First-principles data

1. trigonal YCu3P2(11-20) in No. 164, 5.9 Å slab: r²SCAN mean nearest-neighbor separation 2.433 Å, slab thickness between the outermost nuclei 4.283 Å, minimum nearest-neighbour distance 2.315 Å
2. Sc4AgCu2Ga in R-3m, (10-10) surface, 5.4 Å film: r²SCAN mean nearest-neighbor separation 2.707 Å, slab thickness between the outermost nuclei 3.786 Å, minimum nearest-neighbour distance 2.580 Å
3. RuTlTeO6 in P312: mTASK net magnetic moment μ 0.14 μB per atom
4. monoclinic NbW5CN5 in No. 6: r²SCAN+SOC (remark: doubtful: it includes the strain energy of another functional's geometry) formation energy from the elements -0.37 eV per atom
5. orthorhombic RuCoNi(010) in No. 25, 8.9 Å slab: vdW-DF-cx work function 4.65 eV
6. orthorhombic Mg5In6Ga(001) in No. 71, 13.5 Å slab: PBEsol (remark: doubtful) DOS within ~0.2 eV of EF 0.432 states/eV per atom
7. SrMg8Zn4 in C2/m, neutral Mg interstitial, 26-atom cell, from the pure elements: mBEEF (remark: doubtful: it includes the strain energy of another functional's geometry) formation energy E_f 1.46 eV
8. tetragonal Zr2Cu2GeSiP2 in No. 115, neutral P_Ge defect, relative to the pure elements, supercell of 32 atoms: MS-PBEl (remark: doubtful: it includes the strain energy of another functional's geometry) formation energy E_f -0.32 eV